Q: What does HISS give for tetragonal K2TeBr4I2 (space group #87)?
A: The electron band mass is 0.59 m_e.

Q: What does EV93 give for tetragonal Ag2BiGaTe4 (space group #82)?
A: The electron band mass is 0.41 m_e.